Computed values

1. alpha-quartz SiO2 (P3221, trigonal), Si vacancy defect next to F at the O position (Vac_{Si}–F_{O}), most stable geometry for each charge state: DD-r2SCAN (remark: depends on the cell's size; not checked against measurements) pressure coefficient of ε(0/-1) − E_V -9 meV/GPa, d(E_C − E_T)/dp, 0/-1 level 138 meV/GPa
2. free-standing TiO2 in the rutile structure (P42/mnm, (100) slab, thickness = 8 cation layers), unpassivated: r2SCAN+rVV10 (remark: the same calculation in HSE06 missed its lab check; the k-mesh can miss a band edge) bulk-referenced ionization potential (average of the two surfaces) 7.71 eV
3. elementary step SiF3I* → SiF3* + I* on the CoSi(100) surface: non-spin-polarized r2SCAN+rVV10//rev-vdW-DF2 in VASP (remark: the same calculation in rev-vdW-DF2 missed its lab check; these minima needn't be the lowest) E_TS − E_min, with min the local minimum just before the transition state 0.224 eV, reverse barrier from the local minimum just after the transition state 0.925 eV
4. the reaction CH2OH* → CHOH* + H* on Ni-terminated δ-Ni2Si(100) (axes b < a < c): rev-vdW-DF2 d_TS(C-H), breaking bond 1.76 Å, magnitude of the imaginary frequency at the transition state in the rigid-slab approximation 545 1/cm, q_ads(TS), net Bader charge -0.19 e, ZPE correction to the forward barrier -0.15 eV
5. bare tungsten(110), reaction MoCl5 → MoCl4* + Cl* at a full inhibitor layer of methanethiol (bound by MeSH → CH3S* + ½ H2; 8.1 per nm²), less one molecule per cell,, 1.48 nm² periodic slab model: r2SCAN+rVV10 (remark: the reference layer relaxed to a lower form) reacting Mo–Cl bond distance at the saddle point 2.80 Å, reacting Cl–W bond distance at the saddle point 3.01 Å
6. OH-covered Cu2O(100) (5.6 bridging OH per nm²), a model for native Cu oxide, reaction [C5H7O2]* + Ru(tmm)(CO)3 → [C5H7O2]Ru(tmm)(CO)2* + CO (Ru(tmm)(CO)3 = tricarbonyl(trimethylenemethane)ruthenium) at a full inhibitor layer of acetylacetone (enol) (bound by Hacac + OH* → C5H7O2* + H2O; 2.8 per nm²), 1.43 nm² supercell, gas pressure 10 Pa: transition-state theory on HSE06-D3(BJ)//r2SCAN+rVV10 (remark: not checked against measurements; an unconfirmed saddle; the separated products may be too high; with estimated vibrations) common logarithm of the net per-site reaction rate in s⁻¹ at 150 °C, competition from other reactions ignored -23.5, common logarithm of the net per-site reaction rate in s⁻¹ at 250 °C, competition from other reactions ignored -19.3, common logarithm of the net per-site reaction rate in s⁻¹ at 350 °C, competition from other reactions ignored -16.4
7. HexSH adsorbed on 4H-SiC(0001), with one OH on each top Si atom, molecular adsorption, coverage 0.56 nm⁻²: RPBE-D3//r2SCAN+rVV10 (remark: not checked against measurements; an idealized termination) energy of adsorption, negative when adsorption is favorable -0.58 eV
8. Si(100)-(2×1)-H with singly H-terminated dimer atoms, reaction Si-H* + MoO2Cl2 → Si-MoO2Cl* + HCl (ligand exchange on a hydrogen-ended surface), 1.18 nm² simulation cell: RPBE//r2SCAN+rVV10 (remark: not checked against measurements) ΔE‡ (from the adsorbed state) 1.46 eV, ΔE‡ measured from the infinitely separated reactants 1.88 eV, reverse barrier from the adsorbed products 0.58 eV, overall barrier height, largest energy difference between any state and a later, higher one, counting desorption 1.88 eV